First-principles data

formula	case	theory	remark	thermochemical reaction threshold ΔE(0 K) [eV]
gas-phase dissociative electron attachment e⁻ + GaMe3(CO) → GaMe2(CO)⁻ + CH3	-	r2SCAN-D4//ωB97X-D3(BJ)	not checked against measurements	1.61
the gas-phase dissociative ionization e⁻ + BiCl2 → BiCl + Cl⁺ + 2 e⁻	-	ωB97M-V//ωB97X-D3(BJ)	not checked against measurements	15.74
gas-phase ion-pair formation e⁻ + MoO2(OMe)2 → MoO(OMe)2⁺ + O⁻ + e⁻	-	r2SCAN-D4//ωB97X-D3(BJ)	not checked against measurements	12.40
the gas-phase ion-pair formation e⁻ + CHF2OCH3 → CHF2O⁻ + CH3⁺ + e⁻	parent molecule: difluoromethyl methyl ether	B2GP-PLYP-D3(BJ)//ωB97X-D3(BJ)	not checked against measurements	9.87
the gas-phase dissociative ionization e⁻ + NiHF → NiF⁺ + H + 2 e⁻	-	PBE0-D3(BJ)//ωB97X-D3(BJ)	not checked against measurements	11.92
gas-phase ion-pair formation e⁻ + CoCl2(NMe3) → CoCl(NMe3)⁺ + Cl⁻ + e⁻	-	ωB97M-V//ωB97X-D3(BJ)	not checked against measurements	7.20
gas-phase dissociative ionization e⁻ + Si(CH2tBu)(OMe)3 → Si(CH2tBu)(OMe)2⁺ + OCH3 + 2 e⁻	-	r2SCAN-D4//ωB97X-D3(BJ)	not checked against measurements	10.63
ionizing collision of an electron with a free GaCl(OH)₂ molecule producing Ga(OH)₂ + Cl⁺ + 2e	-	CCSD(T)//ωB97X-D3(BJ)	not checked against measurements	17.22
gas-phase dissociative ionization e⁻ + Mg(NHMe)2 → Mg(NHMe)⁺ + NHMe + 2 e⁻	-	ωB97M-V//ωB97X-D3(BJ)	not checked against measurements	10.14
the gas-phase ion-pair formation e⁻ + SnCl3(OCH2CF3) → SnCl3⁻ + OCH2CF3⁺ (rearranged) + e⁻	-	ωB97M-V//ωB97X-D3(BJ)	not checked against measurements	6.84
SnCl₂⁻ formation through loss of neutral NH₃ in DEA to gaseous SnCl₂(NH₃)	-	r2SCAN-D4//ωB97X-D3(BJ)	not checked against measurements	-0.72
gas-phase electron-impact dissociative ionization BBr + e⁻ → B⁺ + Br + 2e⁻	-	r2SCAN-D4//ωB97X-D3(BJ)	not checked against measurements	13.20
gas-phase ion-pair formation e⁻ + Ni(OH)(acac) → Ni(OH)⁺ + acac⁻ + e⁻	acac: acetylacetonato	r2SCAN-D4//ωB97X-D3(BJ)	not checked against measurements	10.00
gas-phase dissociative electron attachment e⁻ + Sn(vinyl)4 → Sn(vinyl)3⁻ + C2H3	-	B2GP-PLYP-D3(BJ)//ωB97X-D3(BJ)	not checked against measurements	1.30
the gas-phase dissociative ionization e⁻ + TiCl(OMe)3 → TiCl(OMe)2 + OCH3⁺ (rearranged) + 2 e⁻	-	r2SCAN-D4//ωB97X-D3(BJ)	not checked against measurements	11.53
gas-phase dissociative electron attachment e⁻ + Mo(NtBu)Me → Mo(NtBu) + CH3⁻	-	PBE0-D3(BJ)//ωB97X-D3(BJ)	not checked against measurements; a ground state's spin is unsure	3.16
gas-phase dissociative ionization e⁻ + Sn(tBu) → Sn⁺ + tBu + 2 e⁻	-	B2GP-PLYP-D3(BJ)//ωB97X-D3(BJ)	not checked against measurements	8.89
the gas-phase dissociative ionization e⁻ + SeMeBr → SeMe + Br⁺ + 2 e⁻	-	r2SCAN-D4//ωB97X-D3(BJ)	not checked against measurements	14.04
electron-impact dissociative attachment of ZnI₂ gas forming ZnI and I⁻	-	CCSD(T)//ωB97X-D3(BJ)	not checked against measurements	0.28
gas-phase dissociative electron attachment e⁻ + GaCl2(NMe2) → GaCl(NMe2) + Cl⁻	-	ωB97M-V//ωB97X-D3(BJ)	not checked against measurements	0.78
gas-phase dissociative ionization e⁻ + GeH2(py) → GeH(py)⁺ + H + 2 e⁻	py: pyridine	r2SCAN-D4//ωB97X-D3(BJ)	not checked against measurements	8.81
gas-phase dissociative ionization e⁻ + AlH(NMe3) → Al(NMe3) + H⁺ + 2 e⁻	-	CCSD(T)//ωB97X-D3(BJ)	not checked against measurements	16.75
gas-phase ion-pair formation e⁻ + Cu(NEt2) → Cu⁻ + NEt2⁺ (rearranged) + e⁻	-	PBE0-D3(BJ)//ωB97X-D3(BJ)	not checked against measurements	5.88
the gas-phase ion-pair formation e⁻ + Sn(SiCl3)Cl3 → Sn(SiCl3)Cl2⁺ + Cl⁻ + e⁻	-	B2GP-PLYP-D3(BJ)//ωB97X-D3(BJ)	not checked against measurements	7.82